compound & system & theory & manganese–silicon distance [angstrom] & shortest Mn–C distance [angstrom] \\
\hline
gaseous Mn(SiH3)(CO)4⁺ & doublet, rearranged, cation of: tetracarbonyl(silyl)manganese & ωB97X-D3(BJ) & 2.222 & 1.872 \\